formula & symmetry & system & theory & remark & top optical phonon [cm-1] \\
\hline
Ba$_3$Bi$_4$O$_9$ & R32 & - & MACE-MPA-0 (machine-learned potential) & without LO-TO splitting & 617 \\
BiLaNi & F$\bar{4}$3m & - & LDA & without LO-TO splitting & 149 \\
Ba$_2$HfO$_6$Zr & Fm$\bar{3}$m & biaxial ε$_∥$ = -3%, (001) plane & MACE-MPA-0+D3(BJ) (machine-learned potential) & without LO-TO splitting & 863 \\
Ti2SiN & P63/mmc & - & PBEsol & without LO-TO splitting & 605 \\